Calculated properties

Calculations on cubic Ca8CoPt [Fm-3m, No. 225] with r2SCAN yield a density of 2.731 g/cm³, a mean distance to the nearest neighbour of 3.001 Å, a lattice constant a of 11.18 Å, a mean distance from Co to its 6 nearest neighbours of 2.752 Å and a mean distance from Pt to its 6 nearest neighbours of 2.839 Å.